Computed values

| Crystal | Symmetry | Case | Functional | Remark | Result |
|---|---|---|---|---|---|
| cubic Cu | Fm-3m | unsupported (111) film with a thickness of 0.62 nm, made, 3 layers of atoms, upper face decorated with ordered oxygen adatoms (9 nm⁻²), J ∥ [10-1], T = 300 K | RPBE on rescaled r2SCAN geometries | not checked against measurements; functionals differ widely on its moments | ballistic electrical conductance per unit width with a rigid -0.2 eV shift of the Fermi level 5.05 G₀/nm; ballistic electrical conductance per unit width with a rigid -0.1 eV shift of the Fermi level 5.55 G₀/nm; ballistic electrical conductance per unit width with a rigid +0.1 eV shift of the Fermi level 5.60 G₀/nm; ballistic electrical conductance per unit width with a rigid +0.2 eV shift of the Fermi level 5.34 G₀/nm |
| CoSi2 | Fm-3m | free-standing 0.71 nm thick (100) film, 5 atomic layers, both faces Si-terminated, with 7.1 N atoms/nm² adsorbed in an ordered layer on the top face, 300 K, current along [001] | DFT-r2SCAN | not checked against measurements | ballistic conductance per unit width 5.08 G₀/nm; conductance per unit cross-section in the ballistic limit 0.556 ×10¹⁵ S/m²; conductance per unit cross section relative to bulk in the ballistic limit 0.702; (σ/τ)/(σ/τ)_bulk at equal constant τ 0.495; ballistic conductance relative to the clean film along the same crystal direction 0.632 |
| cubic Ag | Fm-3m | unsupported (111) film with a thickness of 4.03 nm, made, thickness 17 ML, temperature 300 K, current direction [10-1] | RPBE on rescaled r2SCAN geometries | not checked against measurements | ballistic electrical conductance per unit width with a rigid -0.2 eV shift of the Fermi level 44.4 G₀/nm; ballistic electrical conductance per unit width with a rigid -0.1 eV shift of the Fermi level 44.9 G₀/nm; ballistic electrical conductance per unit width with a rigid +0.1 eV shift of the Fermi level 45.6 G₀/nm; ballistic electrical conductance per unit width with a rigid +0.2 eV shift of the Fermi level 46.0 G₀/nm |
| Rh | Fm-3m | free-standing 1.76 nm thick (111) film, 8 atomic layers, with 8 F atoms/nm² adsorbed in an ordered layer on the top face, 300 K, current along [1-21] | PBEsol on rescaled r2SCAN geometries | not checked against measurements | ballistic electrical conductance per unit width with a rigid -0.2 eV shift of the Fermi level 37.9 G₀/nm; ballistic electrical conductance per unit width with a rigid -0.1 eV shift of the Fermi level 37.1 G₀/nm; ballistic electrical conductance per unit width with a rigid +0.1 eV shift of the Fermi level 34.9 G₀/nm; ballistic electrical conductance per unit width with a rigid +0.2 eV shift of the Fermi level 36.5 G₀/nm |
| tetragonal Mo2N | I4_1/amd | unsupported (100) film with a thickness of 0.64 nm, made, thickness 3 ML, temperature 300 K, current direction [001] | PBEsol on rescaled r2SCAN geometries | not checked against measurements | ballistic conductance per unit width 5.11 G₀/nm; conductance per unit cross-section in the ballistic limit 0.625 ×10¹⁵ S/m²; conductance per unit cross section relative to bulk in the ballistic limit 0.700; (σ/τ)/(σ/τ)_bulk at equal constant τ 0.469 |
| cubic W | Im-3m | unsupported (100) film with a thickness of 1.11 nm, made, thickness 7 ML, temperature 300 K, current direction [001] | PBEsol on rescaled r2SCAN geometries | not checked against measurements; the relaxation wasn't fully converged; functionals differ widely on its moments | ballistic electrical conductance per unit width with a rigid -0.2 eV shift of the Fermi level 10.7 G₀/nm; ballistic electrical conductance per unit width with a rigid -0.1 eV shift of the Fermi level 12.0 G₀/nm; ballistic electrical conductance per unit width with a rigid +0.1 eV shift of the Fermi level 14.4 G₀/nm; ballistic electrical conductance per unit width with a rigid +0.2 eV shift of the Fermi level 14.5 G₀/nm |
| cubic TiN | Fm-3m | unsupported (111) film with a thickness of 1.83 nm, made, 15 atomic layers thick, Ti-terminated top and bottom, current in the [1-21] direction at 300 K | RPBE on rescaled r2SCAN geometries | not checked against measurements | ballistic conductance per unit width 14.3 G₀/nm; conductance per unit cross-section in the ballistic limit 0.599 ×10¹⁵ S/m²; conductance per unit cross section relative to bulk in the ballistic limit 0.477; (σ/τ)/(σ/τ)_bulk at equal constant τ 0.264; ratio of majority-spin to total ballistic conductance 43 % |
| Ir | Fm-3m | free-standing 1.78 nm thick (111) film, 8 atomic layers, with 7.8 F atoms/nm² adsorbed in an ordered layer on the top face, 300 K, current along [1-21] | PBEsol + non-self-consistent spin-orbit coupling on rescaled r2SCAN geometries | not checked against measurements | ballistic electrical conductance per unit width with a rigid -0.2 eV shift of the Fermi level 33.7 G₀/nm; ballistic electrical conductance per unit width with a rigid -0.1 eV shift of the Fermi level 33.3 G₀/nm; ballistic electrical conductance per unit width with a rigid +0.1 eV shift of the Fermi level 32.0 G₀/nm; ballistic electrical conductance per unit width with a rigid +0.2 eV shift of the Fermi level 30.8 G₀/nm |